Simulation summary

Compound; Case; Functional; Remark; E_ad (negative values indicate attraction to the surface) [eV]
Cr(CO)₆ on H-terminated Si(111), all top-layer Si dangling bonds capped by H; molecularly adsorbed at 0.87 per nm²; ωB97M-V//r2SCAN+rVV10; not checked against measurements; -0.34
InMe3 adsorbed on hydroxylated monoclinic HfO2(-111), with 2.3 terminal OH, 2.3 bridging OH and 2.3 H2O per nm²; molecularly adsorbed at 0.76 per nm²; rev-vdW-DF2//r2SCAN+rVV10; "not checked against measurements; a bond of the surface opens"; -0.77